Q: What does r2SCAN molecular dynamics give for the recoil ejection of HfCl from the surface of rearranged form of bare monoclinic HfO2(001), then modified (added HCl: 2.8 per nm²) (T = 0 K, supercell area 1.06 nm², outward normal recoil of the whole HfCl species, with its Hf atom 2.05 Å deeper than the topmost atom and 5 Hf–O bonds to the surface) (remark: not checked against measurements)?
A: The outward kinetic energy left to the HfClO(OH) once it has escaped (estimated after a recoil of 17.85 eV) is 1.14 eV, the outward kinetic energy left to the HfClO(OH) once it has escaped (estimated after a recoil of 19.03 eV) is 4.01 eV, the outward kinetic energy left to the HfClO(OH) once it has escaped (estimated after a recoil of 21.62 eV) is 8.03 eV and the outward kinetic energy left to the HfClO(OH) once it has escaped (estimated after a recoil of 27.91 eV) is 15.06 eV.